Q: What does r2SCAN+rVV10//rev-vdW-DF2 give for N2H4 on Mo(110) with 2.7 preadsorbed N(CH3)2 per nm² (1.12 nm² cell) (remark: the same calculation in rev-vdW-DF2 missed its lab check on clean surfaces)?
A: The adsorption energy (negative if bound) is -1.45 eV and the change in adsorption energy from the clean surface (positive if weaker) is 0.43 eV.

Q: What does RPBE//rev-vdW-DF2 give for Si2H6 adsorbed on Ru(10-15) precovered with 5.9 Si per nm² (1.35 nm² cell) (remark: the same calculation in rev-vdW-DF2 missed its lab check on clean surfaces; an adsorbate has partly split; an adsorbed state may be short-lived; it may split as it lands)?
A: The adsorption energy (negative if bound) is -2.17 eV.

Task: estimate the r2SCAN+rVV10//rev-vdW-DF2 result for vtms adsorbed on Al/Cu-terminated η2-CuAl(001) (axes b < c < a) (vtms: vinyltrimethylsilane, SiC5H12) (remark: the same calculation in rev-vdW-DF2 missed its lab check).
Answer: adsorption energy (negative if bound) -1.67 eV and formation energy (against CH4(g), SiH4(g) and H2(g)) 1.80 eV

Q: What does rev-vdW-DF2 give for atomic I adsorbed on Si-terminated C54-TiSi2(111) precovered with 4.4 CH3CH(CH3)O per nm² (1.36 nm² cell) (remark: this method missed its lab check on clean surfaces; the surface itself rearranges; the layer rearranges into a higher form than its reference, and a lower one may exist; the layer has a lower arrangement that the search missed; the search may have missed a lower arrangement of the layer)?
A: The adsorption energy (negative if bound) is -2.08 eV and the change in adsorption energy from the clean surface (positive if weaker) is 0.39 eV.

Q: What does rev-vdW-DF2//r2SCAN+rVV10 give for RuCp2 adsorbed on AlN(10-10), with one OH on each top Al and one H on each top N (coverage 1.08 per nm², intact) (remark: not checked against measurements; the surface is metastable, as it has a lower form)?
A: The adsorption energy (negative if bound) is -0.46 eV.

Q: What does RPBE//rev-vdW-DF2 give for SiH2Cl2 on Si-terminated NiSi2(111) with 1.7 preadsorbed PF3 per nm² (1.15 nm² cell) (remark: the same calculation in rev-vdW-DF2 missed its lab check on clean surfaces; an adsorbed state may be short-lived)?
A: The adsorption energy (negative if bound) is 0.22 eV and the change in adsorption energy from the clean surface (positive if weaker) is 0.03 eV.

Task: estimate the rev-vdW-DF2//r2SCAN+rVV10 result for HfI4 adsorbed on bare monoclinic HfO2(-111) (coverage 0.76 per nm², intact) (remark: not checked against measurements).
Answer: adsorption energy (negative if bound) -3.26 eV

Task: estimate the vdW-DF2 result for Pt(MeCp)Me3 adsorbed on θ-TaN(0001), with a full layer of NH in the places of the next N (coverage 1.12 per nm², intact) (remark: not checked against measurements; an idealized termination).
Answer: adsorption energy (negative if bound) -0.63 eV